C1 Ti1 (space group Fm3̄m), vacancy-mediated migration of tin, C-site substitutional–vacancy pair, vacancy also on the C site | PBEsol on r2SCAN geometries (remark: not checked against measurements; activation energies built on it missed their lab check) | migration barrier (in all three dimensions) 2.84 eV | top of the highest hop in which the guest moves (above the lowest guest-vacancy pair) 1.58 eV
diffusion of the interstitial N along the coincidence interface of Al-terminated θ-CuAl2(001) with O-terminated α-quartz SiO2(0001), 3:5 supercell match, relative rotation 15°, with the strain (3.5% and -0.4%) applied to SiO₂ | GGA-PBEsol (remark: the same calculation in r2SCAN missed its lab check; an idealized interface; some host atoms leave their sites in the lowest form) | migration barrier (along [010]) 2.12 eV | migration barrier (along [-100]) 2.12 eV | migration barrier in the easiest direction minus the bulk's 0.57 eV | migration barrier in the easiest direction minus the bulk's, plus the segregation energy -0.47 eV
B2 Hf1 (space group P6/mmm), vacancy-mediated migration of tin, Hf-site substitutional–vacancy pair, vacancy also on the Hf site | RPBE on r2SCAN geometries (remark: not checked against measurements; an upper bound; activation energies built on it missed their lab check) | migration barrier (within the (001) plane) 5.38 eV | upper bound on the migration barrier (in all three dimensions) 8.75 eV | top of the highest hop in which the guest moves (above the lowest guest-vacancy pair) 0.74 eV
Ru1 Si1 (space group Pm3̄m), vacancy-mediated migration of lanthanum, Si-site substitutional–vacancy pair, vacancy also on the Si site | r²SCAN (remark: not checked against measurements; activation energies built on it missed their lab check) | migration barrier (in all three dimensions) 1.56 eV | top of the highest hop in which the guest moves (above the lowest guest-vacancy pair) 0.81 eV
Os (space group P63/mmc), Bi migration by the vacancy mechanism, on Os's site, paired with a vacancy of Os | PBEsol on r2SCAN geometries (remark: not checked against measurements) | migration barrier (within the (001) plane) 3.59 eV | upper bound on the migration barrier (in all three dimensions) 3.72 eV | top of the highest hop in which the guest moves (above the lowest guest-vacancy pair) 0.91 eV | solute-vacancy binding energy (positive if they attract) 1.30 eV
diffusion of the interstitial B in bulk RuAl | GGA-PBEsol (remark: the same calculation in r2SCAN missed its lab check) | migration barrier 1.37 eV
C1 W2 (space group P3̄1m), vacancy-mediated migration of manganese, W-site substitutional–vacancy pair, vacancy also on the W site | optB86b-vdW on r2SCAN geometries (remark: not checked against measurements; a lower path may be missing; activation energies built on it missed their lab check) | migration barrier (along [001]) 2.56 eV | upper bound on the migration barrier (in all three dimensions) 2.62 eV | top of the highest hop in which the guest moves (above the lowest guest-vacancy pair) 1.68 eV
Ir1 Si1 (space group Pnma), migration of the ruthenium interstitial, lattice parameters b < a < c | PBEsol on r2SCAN geometries (remark: not checked against measurements) | migration barrier (along [010]) 1.80 eV | migration barrier (in all three dimensions) 2.59 eV | solution energy at the highest saddle (against bulk Ru) 4.14 eV